1. rhombohedral In1 O1 Sc2 (R-3m): SevenNet-0 (machine-learned potential) (remark: doubtful: it relaxed to a cell whose proportions differ from the given one's by over 8%) K0 107 GPa
2. Cd3Zn3S2Se4 (P3m1): Stillinger-Weber (force field) K0 64 GPa
3. LiTi2As3 (P-4m2): PET-OMat-S (machine-learned potential) K0 93 GPa
4. rhombohedral Li1 Lu1 S1 Se1 (R-3m): PBEsol K0 57 GPa
5. monoclinic Ca5 O6 Sr1 (C2/m): MACE-MPA-0+D3(BJ) (machine-learned potential) K0 110 GPa
6. tetragonal Ir1 Nb1 W2 (P4_2/mmc): SevenNet-l3i5 (machine-learned potential) K0 282 GPa
7. orthorhombic Mo1 Nb2 Ta3 W6 (Immm): PET-OMat-S (machine-learned potential) K0 242 GPa
8. tetragonal Cr1 Ta2 (P4/nmm): PET-OMat-S (machine-learned potential) K0 198 GPa